Calculated properties

According to r2SCAN+SOC, the (0001) surface of TaZn3 (space group P63/mmc) (11.1 Å film) has a surface energy of 1.91 J/m2. According to PET-OMat-S (machine-learned potential), the neutral Ca vacancy in CaLa2Zn (space group P4/mmm, #123) (32-site supercell, all Δμ = 0 relative to the elemental phases) has an E_form of 1.00 eV.